DFT results

Q: What does LDA give for Mg2 S3 Sr1 (P3̄m1)?
A: The elastic Debye temperature is 447.2 K.

Q: What does GGA-PBEsol give for Mg2PbSe4 (I-42m)?
A: The elastic Debye temperature is 161.7 K.

Q: What does GGA-PBEsol give for Rb3LaF6 (C2/m)?
A: The elastic Debye temperature is 189.4 K.

Task: estimate the GGA-PBEsol result for LuWN3 (Ama2).
Answer: elastic Debye temperature 367.5 K